Crystal, Symmetry, Functional, Remark, Result
Ti2As, P63/mmc, r2SCAN+rVV10, -, maximum atomic magnetic moment μ_max 0.49 μ_B; saturation magnetisation μ_0M_s 0.00 T; absolute value of the spin polarization at E_F 0.00 %; energy of the lowest non-ferromagnetic order relative to the ferromagnetic state -14.7 meV per magnetic atom
BiAgTeSe, Pnma, HSE06, -, calculated VBM–CBM gap 1.25 eV
Mn6Mg7Li31N26, P1, r2SCANh, the magnetic order is undecided, magnetization M 0.13 μB per atom
VOBr (vanadium(III) oxide bromide), Pmmn, "r2SCAN+rVV10 fit to orders, Monte Carlo", -, critical temperature of a spin model fitted to magnetic configurations 26 K